compound & space group & case & method & remark & result \\
\hline
α-quartz SiO2 & P3221 & Ga on Si's site next to interstitial H, charge -1, spin 1/2, about C1 symmetry, nucleus: O with 2 Si at 1.60 Å, 2.89 Å from the atom with the most spin & r²SCAN on HSE06 geometries & this charge is never the stable one; in a test radical the isotropic part was over 25% off the all-electron value & isotropic ¹⁷O hyperfine coupling a -80.2 MHz; axial ¹⁷O hyperfine coupling b (A∥ = a + 2b) -8.22 MHz \\
hafnium(IV) silicate (HfSiO4) & I41/amd, No. 141 & vacancy-H pair (v_O–H_i), charge -2, spin 1/2, about C1 symmetry, nucleus: O with 1 Si at 1.62 Å and 2 Hf at 2.09 to 2.27 Å, 2.27 Å from the atom with the most spin & DD-PBE0 on HSE06 geometries & - & isotropic ¹⁷O hyperfine coupling a -6.53 MHz; axial ¹⁷O hyperfine coupling b (A∥ = a + 2b) -3.87 MHz; quadrupole coupling eQVzz/h of ¹⁷O -3.26 MHz; net spin on the atom (in its Voronoi cell) 0.038 electrons \\
hafnium zirconate (HfZrO4) & Pc, No. 7 & Al-for-Zr substitution, polar orthorhombic phase, Hf and Zr in alternate (001) planes, charge 0, spin 1/2, about C1 symmetry, nucleus: O with 2 Zr at 2.00 to 2.26 Å and 1 Hf at 2.13 Å, 2.68 Å from the atom with the most spin & PBEsol on HSE06 geometries & a lower, rearranged state exists & isotropic ¹⁷O hyperfine coupling a -6.70 MHz; axial ¹⁷O hyperfine coupling b (A∥ = a + 2b) -13.5 MHz; quadrupole coupling eQVzz/h of ¹⁷O 1.60 MHz; net spin on the atom (in its Voronoi cell) 0.085 electrons \\
α-Al2O3 & R-3c & N on O's site next to a vacancy of O, charge 0, spin 1/2, about C1 symmetry, nucleus: O with 4 Al at 1.88 to 2.00 Å, 1.94 Å from the atom with the most spin & DD-PBE0 on HSE06 geometries & - & isotropic ¹⁷O hyperfine coupling a -29.3 MHz; axial ¹⁷O hyperfine coupling b (A∥ = a + 2b) -4.42 MHz; quadrupole coupling eQVzz/h of ¹⁷O 2.95 MHz; net spin on the atom (in its Voronoi cell) 0.030 electrons \\
beta-Si3N4 & P63/m & interstitial O next to interstitial O, charge -1, spin 1/2, about C1 symmetry, nucleus: O with 2 Si at 1.64 to 1.69 Å, part of the defect, 2.24 Å from the atom with the most spin & DFT-HSE06 & - & isotropic ¹⁷O hyperfine coupling a -32.0 MHz; axial ¹⁷O hyperfine coupling b (A∥ = a + 2b) -15.2 MHz; quadrupole coupling eQVzz/h of ¹⁷O -4.26 MHz; field-gradient asymmetry η 0.49; net spin on the atom (in its Voronoi cell) 0.082 electrons; net s spin on the atom (in its PAW sphere) 0.004 electrons \\
sinoite (disilicon dinitride oxide) & - & Cu-for-Si substitution, charge +1, spin 2, about C1 symmetry, nucleus: O with 1 Si at 1.61 Å and 1 Cu at 1.78 Å, 1.78 Å from the atom with the most spin & PBEsol on HSE06 geometries & - & isotropic ¹⁷O hyperfine coupling a -7.14 MHz; axial ¹⁷O hyperfine coupling b (A∥ = a + 2b) 5.28 MHz; net spin on the atom (in its Voronoi cell) 0.297 electrons \\
baddeleyite-type hafnium(IV) oxide & - & Sn-for-Hf substitution, charge +1, spin 1/2, about C1 symmetry, nucleus: O with 2 Hf at 2.05 to 2.08 Å and 1 Sn at 2.10 Å, 2.71 Å from the atom with the most spin & r²SCAN on HSE06 geometries & in a test radical the isotropic part was over 25% off the all-electron value & isotropic ¹⁷O hyperfine coupling a -7.82 MHz; axial ¹⁷O hyperfine coupling b (A∥ = a + 2b) -10.6 MHz \\
InGaZnO4 & P2/m & N on O's site next to a vacancy of In, Ga and Zn ordered in rows, charge 0, spin 1, on the In site with 6 O at a mean 2.19 Å and the O site with 1 Ga and 3 In at a mean 2.15 Å, about C1 symmetry, nucleus: O with 1 Zn at 2.02 Å and 3 In at 2.13 to 2.17 Å, 2.97 Å from the atom with the most spin & DD-PBE0 on HSE06 geometries & - & isotropic ¹⁷O hyperfine coupling a -7.79 MHz; axial ¹⁷O hyperfine coupling b (A∥ = a + 2b) -1.82 MHz; quadrupole coupling eQVzz/h of ¹⁷O 0.81 MHz; net spin on the atom (in its Voronoi cell) 0.031 electrons \\
cubic diindium trioxide & - & F-N pair (F_O–N_O), charge +1, spin 1/2, about C1 symmetry, nucleus: O with 4 In at 2.17 to 2.22 Å, 2.91 Å from the atom with the most spin & DD-PBE0 on HSE06 geometries & - & isotropic ¹⁷O hyperfine coupling a -8.55 MHz; axial ¹⁷O hyperfine coupling b (A∥ = a + 2b) -7.33 MHz; quadrupole coupling eQVzz/h of ¹⁷O 1.94 MHz; net spin on the atom (in its Voronoi cell) 0.039 electrons \\
anatase titanium(IV) oxide & - & Ge-for-Ti substitution, charge +1, spin 1/2, about Cs symmetry, nucleus: O with 3 Ti at 1.92 to 2.00 Å, 2.72 Å from the atom with the most spin, mean of 2 alike & r²SCAN on HSE06 geometries & in a test radical the isotropic part was over 25% off the all-electron value & isotropic ¹⁷O hyperfine coupling a -10.6 MHz; axial ¹⁷O hyperfine coupling b (A∥ = a + 2b) -8.31 MHz \\
monoclinic zirconium(IV) oxide & P21/c, No. 14 & Cu-for-Zr substitution, charge +2, spin 3/2, about C1 symmetry, nucleus: O with 3 Zr at 2.09 to 2.16 Å, 3.93 Å from the atom with the most spin & DD-PBE0 on HSE06 geometries & a lower, rearranged state exists; the ground state is unsure & isotropic ¹⁷O hyperfine coupling a -2.44 MHz; axial ¹⁷O hyperfine coupling b (A∥ = a + 2b) -3.66 MHz; net spin on the atom (in its Voronoi cell) 0.065 electrons \\
wurtzite zinc monoxide & P63mc, No. 186 & N interstitial, charge +2, spin 1/2, about Cs symmetry, nucleus: O with 4 Zn at 1.93 to 1.98 Å, 4.17 Å from the atom with the most spin, mean of 2 alike & DFT-HSE06 & this charge is never the stable one & isotropic ¹⁷O hyperfine coupling a -2.43 MHz; axial ¹⁷O hyperfine coupling b (A∥ = a + 2b) -0.74 MHz; net spin on the atom (in its Voronoi cell) 0.004 electrons; net p spin on the atom (in its PAW sphere) 0.003 electrons \\